Calculated properties

| compound | space group | case | theory | remark | result |
|---|---|---|---|---|---|
| MoHfTaC3 | Imm2 | - | DFT-PBEsol | - | near-Fermi-level density of states (DOS, window half-width ≈ 0.2 eV) 0.378 states/eV per atom; Hill shear modulus 205.7 GPa; E_Hill 506.7 GPa; direction-averaged Drude plasma frequency 5.666 eV; product of resistivity and electron mean free path, averaged over directions 9.430 10⁻¹⁶ Ω m²; νH 0.232 |
| tetragonal Cu2GaZn3 | P-4m2 | - | hybrid DFT (HSE06) | - | near-Fermi-level density of states (DOS, window half-width ≈ 0.2 eV) 0.293 states/eV per atom |
| SrPt3P | P4mm | - | DFT (r2SCAN) | - | near-Fermi-level density of states (DOS, window half-width ≈ 0.2 eV) 0.564 states/eV per atom; direction-averaged Drude plasma frequency 4.753 eV; Drude plasma frequency for light polarized in the basal plane 4.253 eV; intraband plasma frequency ωp (E ∥ c) 5.622 eV; product of resistivity and electron mean free path, averaged over directions 12.51 10⁻¹⁶ Ω m²; ρλ perpendicular to the c-axis 14.01 10⁻¹⁶ Ω m² |
| CaNiC2 | Amm2 | - | rev-vdW-DF2 | - | near-Fermi-level density of states (DOS, window half-width ≈ 0.2 eV) 0.153 states/eV per atom; Fermi velocity averaged over the Fermi surface 1.938 10⁵ m/s |
| hexagonal ZrNiAuAl | P-6m2 | - | OFR2 | - | near-Fermi-level density of states (DOS, window half-width ≈ 0.2 eV) 0.479 states/eV per atom |
| rhombohedral VRuCoSi3 | R3m | under biaxial strain of +2% in the (0001) plane | N12 | - | near-Fermi-level density of states (DOS, window half-width ≈ 0.2 eV) 0.781 states/eV per atom; strain energy Es -0.099 meV/atom; half-trace of the in-plane stress tensor (compression negative) -3.623 GPa |
| cubic ScIr2Ga | Fm-3m | under biaxial strain of -1% in the (110) plane | DFT-PBEsol | - | near-Fermi-level density of states (DOS, window half-width ≈ 0.2 eV) 0.101 states/eV per atom; strain energy Es 3.715 meV/atom; half-trace of the in-plane stress tensor (compression negative) -4.128 GPa |
| tetragonal Au2Sn | I4/mcm | - | DFT (LDA) | doubtful | near-Fermi-level density of states (DOS, window half-width ≈ 0.2 eV) 0.334 states/eV per atom |
| tetragonal VRu2Zn | P4/mmm | -1% [110] uniaxial strain | SCAN | - | near-Fermi-level density of states (DOS, window half-width ≈ 0.2 eV) 0.629 states/eV per atom; Fermi velocity averaged over the Fermi surface 3.746 10⁵ m/s |
| trigonal Ti6In2N | P-3m1 | constrained to the Ti6Al2N lattice | r2SCAN+D3(BJ)-ATM | - | near-Fermi-level density of states (DOS, window half-width ≈ 0.2 eV) 0.990 states/eV per atom |
| orthorhombic Cu2Ir | Cmcm | - | DFT-PBEsol | - | near-Fermi-level density of states (DOS, window half-width ≈ 0.2 eV) 0.881 states/eV per atom; Hill shear modulus 65.88 GPa; E_Hill 179.5 GPa; direction-averaged Drude plasma frequency 3.961 eV; product of resistivity and electron mean free path, averaged over directions 9.900 10⁻¹⁶ Ω m²; νH 0.362 |
| CaLa2Zn | P4mm | - | hybrid DFT (HSE06) | - | near-Fermi-level density of states (DOS, window half-width ≈ 0.2 eV) 0.952 states/eV per atom; Fermi velocity averaged over the Fermi surface 2.808 10⁵ m/s |